First-principles data

compound	space group	case	theory	configurational energy relative to the ordered Cm structure containing 42% unlike pairs [meV/atom]
GaAl₃As₄	Cm, no. 8	Cm ordering, 46% unlike pairs	DFT (PBEsol)	0.235